DFT results

MnSe4Zn3 (I-42m), (001) surface, top layer a half-occupied layer of Zn, then 2 Se by DFT-r2SCAN => isotropic surface stress f (tensile positive) -0.2 N/m
SbSe2 (C2/m), (31-2) surface, ending in Se over Se, Se and SbSe by r2SCAN+rVV10 => isotropic surface stress f (tensile positive) -0.2 N/m
ReO3-type uranyl oxide, interstitial Li by r2SCAN with HSE06 band edges (remark: The perfect crystal gains by a distortion that a defect or a carrier set off in another calculation, so it is probably unstable at 0 K, and these numbers are for the undistorted form) => luminescence band width at 300 K for capture of a hole by the defect with charge 0 0.49 eV
CrO8P2Sb (P2_1/m), (001) surface, top layer O, then P by r2SCAN+U => occupied surface-state energy referenced to the valence band top 0.60 eV, isotropic surface stress f (tensile positive) 0.7 N/m
Y6Ag5Au (Cmmm), (001) surface, ending in half a plane of Ag over 3 Y by DFT-r2SCAN => γ_surf 1.25 J m-2
chalcopyrite silver aluminum disulfide (I-42d), Al-site Mg, in the growth that favours it most by r2SCAN with HSE06 band edges => energy of defect formation with the Fermi level at the gap centre 0.11 eV
bulk 2H-tungsten diselenide, Ni_i migration, q = 0 by DFT-HSE06 => E_m in the (0 0 1) plane 1.17 eV
TbAg2In (Fm-3m), (100) surface, ending in 2 Ag over TbIn and, on the other side, ending in TbIn over 2 Ag by DFT-r2SCAN => surface energy averaged over both terminations 1.24 J m-2, isotropic part of the mean tensile surface stress 1.9 N/m
BaO4Sr3 (Cmmm), Sr self-interstitial by DFT-HSE06 (remark: further charges may be stable) => charge-state transition level (2+/+) referenced to the VBM 3.76 eV, charge-state transition level (2+/+) under the CBM 0.41 eV
CPV2 MAX phase (P6_3/mmc), neutral P vacancy defect, P-rich by DFT-r2SCAN => formation enthalpy 1.80 eV
potassium strontium phosphate (Pnma), (101) surface, top layer 2 O, then K by DFT-r2SCAN => perpendicular relaxation of the outermost oxygen atoms away from the slab's central plane -0.12 angstrom
cubic ruthenium ditelluride, Te-site F by DD-RSH-CAM => charge-state transition level (+/0) referenced to the VBM 0.58 eV, charge-state transition level (+/0) under the CBM 0.00 eV
HfO4Zn2 (C2/m), (201) surface, top layer a half-occupied layer of O, then a half-occupied layer of Hf, a half-occupied layer of O and Zn, from the bulk band edges by DFT-HSE06 => EA 2.19 eV
Ni3O8 (R-3), (10-11) surface, top layer 2 O, then Ni by DFT-r2SCAN => work function φ 5.65 eV
sapphire (aluminium oxide), Al-site Ge by PBE0 => charge-state transition level (+/-) referenced to the VBM 5.98 eV
MnNi0.75Pd0.25 (P4/mmm), random mixed crystal by DFT-r2SCAN => enthalpy of formation -0.31 eV per atom
Hf2O5Se2Y2 (I4/mmm), antisite Hf on the Y sublattice by r2SCAN with HSE06 band edges (remark: further charges may be stable) => unpaired electron count at charge +1 0.00, unpaired electron count at charge 0 1
PdSi3Y2 (Fmmm), (100) surface, top layer 2 Y, then PdSi3 by DFT-r2SCAN => work function φ 3.64 eV
AsCuSe (Pbcn), (001) surface, top layer Cu, then AsSe and Se by DFT-r2SCAN => work function φ 5.15 eV
Ca2N2Zn (I4/mmm), Zn-site Li by DD-RSH-CAM => charge-state transition level (0/-) referenced to the VBM 0.55 eV, charge-state transition level (0/-) under the CBM 1.55 eV
IrPt3Si4 (Pm), (011) surface, top layer 2 Si, then IrPt by DFT-r2SCAN => work function φ 4.92 eV
SrMg2N2 (P-3m1), Sr on Mg's site by r2SCAN with HSE06 band edges => no-phonon line energy for electron trapping by the defect in charge state +1 2.48 eV, relaxation energy for electron capture in charge state +1 0.49 eV, average phonon energy ⟨ħω⟩ for electron trapping at a defect of charge +1 51 meV, lower bound on the Huang–Rhys factor S for electron capture in charge state +1 9.7, classical barrier for nonradiative electron capture in the +1 charge state 2.01 eV, vertical emission energy for radiative electron capture by the +1 state 1.99 eV
GaAl2N3 (Cc), Mg on Al's site, site 4a at 0 0.25 0.5 by r2SCAN with HSE06 band edges (remark: further charges may be stable) => charge-state transition level (0/-) referenced to the VBM 1.06 eV, charge-state transition level (0/-) under the CBM 3.51 eV
AlBCu2S4 (I-4), Cu-site Mg, site 2c at 0 0.5 0.25 by r2SCAN with HSE06 band edges (remark: further charges may be stable) => charge-state transition level (+/-) referenced to the VBM 2.74 eV, charge-state transition level (+/-) under the CBM 0.26 eV